Simulation summary

The band of the rock of CH3 bonded to Si (the highest in wavenumber of 3 such; 3 modes per cell) at the reacting site before the step O-SiMe3* + SiH2Cl2 → O-SiH2Cl* + SiMe3Cl (earlier: SiMe3(NMe2) binds at O-H and loses NMe2 as HNMe2) on α-cristobalite SiO2(101) with 4.9 single silanols per nm² (1.6 nm² cell) was studied in PBEsol (remark: not checked against measurements), where its out-of-plane IR intensity per cell equals 50 km/mol.